| Compound | Space group | Functional | Mean linear thermal expansion at 300 K by a learned potential [10⁻⁶/K] | Mean linear thermal expansion from 300 to 1000 K by a learned potential [10⁻⁶/K] | Mean Grüneisen parameter at 300 K by a learned potential | Thermal pressure coefficient at 300 K by a learned potential [MPa/K] | Thermal expansion along a at 300 K by a learned potential [10⁻⁶/K] | Thermal expansion along b at 300 K by a learned potential [10⁻⁶/K] |
|---|---|---|---|---|---|---|---|---|
| La4Pb3 | I-43d | a learned potential, quasi-harmonic to first order, on a structure that the potential relaxed and DFT didn't | 11.0 | 11.2 | 1.43 | 1.73 | 11.0 | 11.0 |
| cubic InRh₂Pa | Fm3̄m, no. 225 | PET-MAD, quasi-harmonic to first order, on a structure that the potential relaxed and DFT didn't | 12.0 | 12.2 | 2.64 | 5.71 | 12.0 | 12.0 |